Computed values

## La₂Cu₂O₅ (Pbam, #55), Y at the La position, 1 in every 8 substituted
DFT-PBEsol results
N(E) within ~0.4 eV of EF: 0.252 states/eV per atom

## La₃Mn₂Sb₃O₁₄ (R3̄m, #166), Bi at the Mn position (8-fold site), 1 in every 4 substituted
hybrid DFT (HSE06) results
remark: doubtful: the moment doesn't fit the electron count, so bands are partly filled on this k-mesh
computed max. energy gap near EF: 1.887 eV
computed energy gap between occupied and unoccupied states: 0.000 eV
net magnetic moment of the simulation cell (spin only): 14.5 μB
maximum atom-resolved spin moment: 4.586 μB

## Mg2CoAl3 (P63/mmc), neutral Mg vacancy, 36-atom cell
DFT (r2SCAN) results
average outward relaxation of the first-neighbor shell around the defect: -0.001 angstrom
largest displacement of a host atom: 0.156 angstrom

## ordered Hf₀.₇₅Zr₀.₂₅O₂ (Pm, #6), neutral Zr antisite on the Hf site (site 3 of 3), supercell of 48 atoms
DFT-PBEsol results
computed max. energy gap near EF: 3.120 eV
computed energy gap between occupied and unoccupied states: 3.120 eV

## NbPt₇ (C2/m, #12), neutral Pt monovacancy (next to 1 Nb and 11 Pt), supercell of 32 atoms
r²SCAN+SOC results
N(E) within ~0.4 eV of EF: 0.816 states/eV per atom

## InGa₃P₂As₂ (P4̄m2, #115), N at the P position, 1 in every 8 substituted
hybrid DFT (HSE06) results
substitutional energy: 1.69 eV

## HfTa2Nb2C5 (C2/m), neutral C interstitial, 30-atom cell
SG4 results
N(E) within ~0.4 eV of EF: 0.301 states/eV per atom

## Mg2ZrRh (P4mm), (110) surface, 9.2 Å film
hybrid DFT (HSE06) results
N(E) within ~0.2 eV of EF: 0.490 states/eV per atom

## TaTcIrAl (F4̄3m, #216), Nb at the Ta position, x_Nb = 25%
DFT (r2SCAN) results
lattice parameter a: 6.199 angstrom
avg. dopant–NN distance (8 neighbors): 2.687 angstrom
ΔV_atom/V_atom: 0.079 %

## Ba6PdAg5 (Cmmm)
MACE-MPA-0 (machine-learned potential) results
remark: without LO-TO splitting
ω_max(Γ): 84 1/cm

## (100)-oriented YIrZn surface (Cmcm, #63), 6.2 Å thin film
HSEsol results
N(E) within ~0.2 eV of EF: 0.344 states/eV per atom

## (110)-oriented ordered Ta₀.₅Nb₀.₅Ge₂ surface (C2/m, #12), 9.4 Å thin film
r²SCAN+SOC results
computed energy gap: 0.00 eV

## Ti5As2S (Pbam), (010) surface, 15.1 Å film
DFT-PBEsol results
E_vac − EF: 3.66 eV

## Mg₂Pt₃Si (R3̄m, #166), neutral Pt antisite on the Mg site, supercell of 24 atoms
DFT (r2SCAN) results
average outward relaxation of the first-neighbor shell around the defect: -0.033 angstrom
largest displacement of a host atom: 0.317 angstrom

## MgC₂ (P4₂/mnm, #136), Sn at the Mg position, 1 in every 8 substituted
DFT (LDA) results
remark: doubtful: it includes the strain energy of another functional's geometry
substitutional energy: 4.06 eV

## (010)-oriented ordered PbS₀.₂₅Se₀.₇₅ surface (C2/m, #12), 8.6 Å thin film
SCAN results
EA: 3.43 eV

## RuPtP, slab model of the (110) surface, around 8 Å in thickness
DFT-PBEsol results
E_vac − EF: 4.90 eV

## BeP₂ (C2/c, #15), Al at the Be position (site 1 of 2), 1 in every 8 substituted
r²SCAN+D3(BJ) results
remark: doubtful: it includes the strain energy of another functional's geometry
substitutional energy: 0.83 eV

## (100)-oriented NaMg₂AlS₄ surface (I4̄2m, #121), 9.0 Å thin film
HISS results
remark: doubtful: it includes the strain energy of another functional's geometry
surface energy σ: 0.82 J m-2

## Ni₅Ge₂ (Cccm, #66), neutral Ni antisite on the Ge site, Ni-rich limit, 28-atom supercell
DFT (LDA) results
remark: doubtful: it includes the strain energy of another functional's geometry
E_f: 0.63 eV

## α2-Ti₃Al
mBEEF results
computed energy gap between occupied and unoccupied states: 0.000 eV

## Y₂Cu₆Al (P3̄m1, #164), Sc at the Y position, 1 in every 6 substituted
SevenNet-0 (machine-learned potential) results
substitutional energy: 0.01 eV

## CuNbSe₃ (R3̄, #148)
OFR2 results
N(E) within ~0.4 eV of EF: 0.450 states/eV per atom

## 2H-SnS2 (P-3m1), Ag substituting for Sn, 1 in 9
r²SCAN+rVV10 results
lattice parameter a: 3.653 angstrom
unit cell dimension c: 5.899 angstrom
avg. dopant–NN distance (6 neighbors): 2.525 angstrom
ΔV_atom/V_atom: -1.530 %